Calculated properties

bare InN(10-10) surface, reaction N2H4(g) → NH2* + NH2* (dissociative adsorption; NH2 goes to the N atom and NH2 to the In atom) at two top atoms that face each other across a trough (bare In and bare N), surface cell area 1.61 nm² by r2SCAN+rVV10 -> q_Bader of the reacting In atom at the TS 1.64 e
clean (110) surface of InP, reaction H2O(g) → OH* + H* (dissociative adsorption; OH goes to the In atom and H to the P atom) at two top atoms that face each other across a trough (bare In and bare P), 1.47 nm² surface cell by r2SCAN+rVV10 (remark: charges from the smooth valence density) -> QTAIM charge on the reacting In atom at the transition state 1.11 e, QTAIM charge on the reacting P atom at the transition state -0.65 e, QTAIM charge on the reacting O atom at the transition state -1.26 e, QTAIM charge on the reacting H atom at the transition state 0.13 e
fluorinated bixbyite In2O3(111), with 3.4 F per nm², ligand transfer F* + SiCl3(CH3) → Cl* + SiFCl2(CH3), which hands Cl to a top In atom (originally bonded to 3 O and 3 F), 1.78 nm² cell by r2SCAN+rVV10 -> net Bader charge on the reacting In atom at the saddle point 2.01 e, net Bader charge on the reacting F atom at the saddle point -0.87 e, net Bader charge on the reacting Si atom at the saddle point 3.00 e, net Bader charge on the reacting Cl atom at the saddle point -0.69 e